Calculated properties

GFN1-xTB (tight binding) gives PbSi$_2$N$_4$ (space group P2$_1$/m, monoclinic) a K$_0$ of 104 GPa. PBEsol predicts that InGa$_2$As$_2$Sb (space group Imm2, orthorhombic) has a K$_0$ of 57 GPa. MACE-MPA-0 (machine-learned potential) predicts that Cu$_4$Ti$_3$Al (space group Im$\bar{3}$m, cubic) has a K$_0$ of 115 GPa. PBE predicts that TiMoN (space group P2$_1$/c, monoclinic) has a K$_0$ of 203 GPa. LDA predicts that MnCrTi$_2$ (space group Fm$\bar{3}$m, cubic) has a K$_0$ of 198 GPa. PET-MAD-S 1.6+D3(BJ) (machine-learned potential) predicts that ordered Sc$_{0.5}$In$_{0.5}$N (space group I4$_1$/amd, tetragonal) has a K$_0$ of 200 GPa. PBEsol gives Ga$_2$Al$_2$AsSb$_3$ (space group P$\bar{4}$m2, tetragonal) a K$_0$ of 56 GPa. SevenNet-l3i5 (machine-learned potential) gives MoCoIr (space group Imma) a K$_0$ of 262 GPa. PBEsol predicts that MgZnSn2O6 (space group R3) has a K$_0$ of 157 GPa. MACE-MPA-0 (machine-learned potential) predicts that V$_3$Te$_4$ (space group P6$_3$/m, hexagonal) (remark: doubtful: it relaxed to a cell whose proportions differ from the given one's by over 8%) has a K$_0$ of 30 GPa. PET-MAD-S 1.6 (machine-learned potential) predicts that PbSn$_5$C$_6$ (space group P3m1, trigonal) has a K$_0$ of 120 GPa. MACE-MPA-0 (machine-learned potential) gives PdNi$_3$Ge$_4$ (space group P2$_1$/m, monoclinic) a K$_0$ of 120 GPa. PET-OMat-S (machine-learned potential) gives PtCuAl (space group Imm2, orthorhombic) a K$_0$ of 164 GPa. SevenNet-0 (machine-learned potential) gives AuMgPt4 (space group P-6) a K$_0$ of 182 GPa. PBEsol gives Mg3P2 (space group P-3m1) a K$_0$ of 64 GPa. PBE+D3 predicts that Lu$_2$AsBi (space group R$\bar{3}$m, rhombohedral) has a K$_0$ of 68 GPa.